First-principles data

r2SCAN+U predicts that Na2NiOsO6 (P21/c) has an energy above the convex hull of 8 meV per atom, a density of 6.01 g/cm3 and a spin-orbit-corrected formation energy per atom of -1.438 eV atom⁻¹.

r2SCAN+rVV10 predicts that C6H18O8P2Zn (#15) has a G-modulus of 8.4 GPa, an E-modulus of 21.5 GPa, a negative ratio of transverse to axial strain of 0.29, a density of 1.81 g/cm3, a bulk modulus of 11.3 GPa and an AU of 10.

DFT (r2SCAN) gives BeP2 (#14) a second-order elastic constant C46 of 4.4 GPa.

DFT (r2SCAN) predicts that Al5Ti3 (#123) has a Re(ε) at 633 nm of -0.02 and an Im(ε) at 633 nm of 22.

DFT (r2SCAN) gives Y2Cr4Co3C3 (C2/c) an intraband plasma frequency of 2.12 eV, an rms Fermi velocity ⟨v_F²⟩^(1/2) of 1.99 ×10⁵ m/s, a ρλ of 23.7 ×10⁻¹⁶ Ω m², a smallest principal plasma frequency of 1.55 eV, an ωp,max of 2.50 eV and a figure of merit ρλ along the optimal transport axis of 17.6 ×10⁻¹⁶ Ω m².

DFT (r2SCAN) predicts that ruthenium-99 Mössbauer spectra of In3RuSc3Sn2 (#189) has a δIS (Ru, rel. to Ru metal) of -0.37 mm/s, a nuclear quadrupole coupling constant of ruthenium of 0.31 mm/s, an EFG Vzz (Ru) of 3.98 ×10²¹ V/m² and an EFG asymmetry (Ru) of 0.00.

r2SCAN+U predicts that CrCsF6Sn (#8) has a dNN(Cr–F) of 1.85 angstrom, a dNN(Sn–F) of 2.21 angstrom and a dNN(Cs–F) of 2.97 angstrom.

DFT (r2SCAN) gives Sr2CaRhO6 (P21/c) a largest magnetic moment from the spin density integrated over an atomic sphere of 1.27 μ_B, a splitting between spin-up and spin-down bands averaged over the top 1 eV of filled states of 0.023 eV, an average spin splitting within 1 eV above the conduction band minimum of 0.011 eV and an energy difference E_non-AM − EAM between the most stable non-altermagnetic and altermagnetic orders of -0.5 meV per magnetic atom.

hybrid DFT (HSE06) predicts that Cl6CrKSr (#163) has a maximum magnitude of the atomic-sphere moment μ(Cr) of 2.78 μ_B.

r2SCAN+U+rVV10 gives Cl6HgInV (#5) a size of the V NMR quadrupolar coupling CQ of 8.55 MHz and a position of the highest-frequency peak in the vanadium NQR spectrum of 1.69 MHz.

r2SCAN+rVV10 shifted to the HSE06 gap gives HgK2Rb2Sb2 (#166) a long-wavelength refractive index of 2.42, a clamped-ion dielectric permittivity ε(∞) of 5.88, a refractive index n (λ = 589 nm) of 3.26, an optical anisotropy Δn in the long-wavelength limit of 0.786, a birefringence (λ = 589 nm) of 1.728 and a direct absorption edge (α = 1 μm⁻¹) of 2.00 eV.

DFT (r2SCAN) gives ordered Mg0.5Hg0.5S (#115) a G-modulus of 17.3 GPa, an E-modulus of 47.3 GPa, a negative ratio of transverse to axial strain of 0.37, a density of 4.95 g/cm3, a bulk modulus of 58.7 GPa and an AU of 1.3.

r2SCAN+rVV10 predicts that C16H17NO3S2 (#2) has a me* (2° from [100]) of 1.1 m0 and a me* at 13° from the (010) plane normal of 5.5 m0.

r2SCAN+rVV10 gives GeLa3Te2 (#71) a calculated Eg (with SOC) of 0.00 eV.

DFT (r2SCAN) predicts that AuMg3Sn (#51) has a colour parameter L* of 89, an a* value of -2, a b* coordinate in CIELAB colour space of -2 and a C*ab of 3.

r2SCAN+rVV10 gives TlPSe2S (Immm) an E(VB) − E(VB−1) of 0.11 eV.